First-principles data

With GGA-PBE, we obtain for a neutral vacancy on the Al sublattice (VAl) (next to 8 Al, 1 Nb and 3 Ti) in intermetallic TiNbAl$_{6}$ (C2/m) (24-atom supercell) an average DOS within approximately ±0.4 eV of the Fermi level of 0.487 states/eV per atom.
Calculations on RbBi2 (Fd-3m) with r2SCAN meta-GGA (remark: doubtful) yield an average DOS within approximately ±0.4 eV of the Fermi level of 0.552 states/eV per atom.
Calculations on a neutral Se self-interstitial ($\mathrm{Se_{i}}$) in Hf$_{3}$Se$_{5}$Te (P3m1) (36-atom supercell) with PBE+D3(BJ) yield an average DOS within approximately ±0.4 eV of the Fermi level of 0.240 states/eV per atom.
Calculations on SnC$_{3}$Si$_{12}$ (I$\bar{4}$m2) with r2SCAN meta-GGA yield an average DOS within approximately ±0.4 eV of the Fermi level of 0.149 states/eV per atom and an energy of mixing ΔE$_{mix}$ (reference states: SnSi$_{3}$ and CSi$_{3}$, both in space group P$\bar{4}$m2) of 141.9 meV atom⁻¹.
With rev-vdW-DF2, we obtain for rock-salt thorium monoarsenide an average DOS within approximately ±0.4 eV of the Fermi level of 0.585 states/eV per atom.
With r2SCAN meta-GGA, we obtain for Ge$_{5}$C (P$\bar{6}$2m) an average DOS within approximately ±0.4 eV of the Fermi level of 0.044 states/eV per atom.
Calculations on P at the N position (PN) in B1 zirconium nitride (1 out of 16) with DFT-LDA yield an average DOS within approximately ±0.4 eV of the Fermi level of 0.323 states/eV per atom.
With r2SCAN meta-GGA, we obtain for Sb at the Si position (SbSi) (next to 4 Si) in Si$_{3}$C (P$\bar{4}$m2) (3.33% Sb-doped) an average DOS within approximately ±0.4 eV of the Fermi level of 0.079 states/eV per atom.